First-principles data

Calculations on a Ge dangling bond (backed by three Ge) near the interface of GeO2 on Ge(001) (1.5 Å into the Ge from interface 2, total charge +1, reaction: Ge-H + H on an anion → bare Ge + H2) with HISS (remark: one path at one site in one model; the end is hardly a minimum; not checked against measurements) yield an energy of the reaction end point, taking the isolated charge-neutral dangling bond plus H$_2$(g) plus a hole at the germanium VBM as zero of 0.40 eV.